DFT results

AuSbTe2 in Cmmm, neutral gold interstitial (Au_{i}), 32-atom supercell / AM05 / density of states within about 0.4 eV of the Fermi level: 0.472 states/eV per atom
NiCo3As3S5 in R3, neutral vacant sulfur site (VS) (site 2 of 3), 24-atom supercell / r2SCAN+rVV10 / density of states within about 0.4 eV of the Fermi level: 0.423 states/eV per atom
SnW3S4Se4 in Pm, neutral vacant selenium site (VSe) (site 1 of 4), 24-atom supercell / r²SCAN / density of states within about 0.4 eV of the Fermi level: 0.171 states/eV per atom
InZr2N MAX phase, silicon atom occupying an indium lattice site (SiIn), sublattice concentration 1/8 / HSE06 / density of states within about 0.4 eV of the Fermi level: 0.320 states/eV per atom
SnCu2 in P4/nmm / HSE06 (remark: doubtful) / density of states within about 0.4 eV of the Fermi level: 0.260 states/eV per atom
Ag4AuBa5 in P4/mmm, neutral vacant barium site (VBa) (site 1 of 3), 40-atom supercell / r2SCAN+SOC / density of states within about 0.4 eV of the Fermi level: 0.761 states/eV per atom
RhIrLaAs2 in Cmme / rev-vdW-DF2 / density of states within about 0.4 eV of the Fermi level: 0.591 states/eV per atom
Sc6PtS2 in P-62m / HSEsol / density of states within about 0.4 eV of the Fermi level: 0.701 states/eV per atom
Cr2Ti in Fd-3m / LDA / density of states within about 0.4 eV of the Fermi level: 0.689 states/eV per atom
Al2Cu3CoTi2 in Pm, neutral antisite titanium on the aluminum sublattice (TiAl) (5-fold site), 32-atom supercell / HISS / density of states within about 0.4 eV of the Fermi level: 0.409 states/eV per atom
InAlBSb3 in Imm2, neutral In vacancy, 30-atom cell / r2SCAN+SOC / density of states within about 0.4 eV of the Fermi level: 0.185 states/eV per atom
Al4Co6RhAg5 in Fmm2 / PBEsol / density of states within about 0.4 eV of the Fermi level: 0.870 states/eV per atom / spin polarisation near the Fermi level: -57.70 % / largest spin moment on one atom: 1.699 μB
Ir2ZrCa in P4/mmm / MVS / density of states within about 0.4 eV of the Fermi level: 0.340 states/eV per atom
Pt2Zr2SSe7 in P3m1, phosphorus atom occupying a selenium lattice site (PSe) (site 3 of 7), sublattice concentration 1/21 / GFN1-xTB (tight binding) (remark: doubtful: it relaxed to a cell whose proportions differ from the given one's by over 8%) / density of states within about 0.4 eV of the Fermi level: 0.558 states/eV per atom
PtSeTe in P3m1 / OFR2 / density of states within about 0.4 eV of the Fermi level: 0.363 states/eV per atom
Sn3VS6Se2 in P2/m, indium atom occupying a tin lattice site (In_{Sn}) (site 2 of 3), sublattice concentration 1/6 / HSE06+D3(BJ) / density of states within about 0.4 eV of the Fermi level: 0.164 states/eV per atom / spin polarisation near the Fermi level: 38.91 % / net spin moment of the cell: 1.265 μB / largest spin moment on one atom: 1.207 μB
HfCoAl2 in P4/mmm, Zr substituting for Hf, 1 in 8 / optB86b-vdW / density of states within about 0.4 eV of the Fermi level: 0.665 states/eV per atom / largest spin moment on one atom: 0.401 μB
Ga2ZnRuSc4 in R-3m / r²SCAN / density of states within about 0.4 eV of the Fermi level: 0.439 states/eV per atom
AlPt2 in I4/mmm / LDA / density of states within about 0.4 eV of the Fermi level: 0.362 states/eV per atom
W3NbS6Te2 in P3m1 / r2SCAN+SOC / density of states within about 0.4 eV of the Fermi level: 0.259 states/eV per atom
CoAl in P3m1 / LDA / density of states within about 0.4 eV of the Fermi level: 0.895 states/eV per atom / spin polarisation near the Fermi level: -28.48 % / largest spin moment on one atom: 1.670 μB
Au7Ca in Fm-3m, neutral antisite calcium on the gold sublattice (CaAu) (next to 10 Au and 2 Ca), 32-atom supercell / HSE06 / density of states within about 0.4 eV of the Fermi level: 0.270 states/eV per atom
titanium monosilicide in Cmcm / PBEsol / density of states within about 0.4 eV of the Fermi level: 0.458 states/eV per atom
Al6Ni3NbTa2 in Cm, neutral vacant tantalum site (VTa) (next to 7 Al, 5 Ni and 2 Ta), 36-atom supercell / vdW-DF2 / density of states within about 0.4 eV of the Fermi level: 0.645 states/eV per atom